Computed values

- monoclinic HfO2 (P21/c), Y on Hf's site next to interstitial Cu, charge -1, spin 1/2, about C1 symmetry, nucleus: Cu with 3 O at 1.94 to 2.19 Å and 4 Hf at 2.57 to 2.75 Å, part of the defect and with the most spin: DD-PBE0 on HSE06 geometries (remark: not checked against measurements; this charge is never the stable one) nuclear quadrupole coupling constant e²qQ/h of ⁶³Cu -46.4 MHz
- sapphire (Al2O3), Cu–C complex (Cu_i–C_O), charge +1, spin 1, about C1 symmetry, nucleus: Cu with 1 C at 1.89 Å, 5 O at 1.98 to 2.11 Å and 2 Al at 2.21 to 2.27 Å, part of the defect, 1.89 Å from the atom with the most spin: r²SCAN on HSE06 geometries (remark: not checked against measurements) nuclear quadrupole coupling constant e²qQ/h of ⁶³Cu -50.3 MHz
- low quartz (SiO2), Cu–Ga complex (Cu_i–Ga_Si), charge -1, spin 1/2, about C1 symmetry, nucleus: Cu with 2 O at 1.96 to 2.29 Å and 1 Si at 2.34 Å, part of the defect and with the most spin: r²SCAN on HSE06 geometries (remark: not checked against measurements; this charge is never the stable one) nuclear quadrupole coupling constant e²qQ/h of ⁶³Cu 37.9 MHz